r²SCAN run on S at the fcc Cu Σ19(331)[1-10] symmetric tilt grain boundary, one solute atom per 1.11 nm² (remark: this method missed its lab check) finished: segregation energy at the preferred site with respect to the substitutional position in bulk Cu (negative = exothermic) = -0.66 eV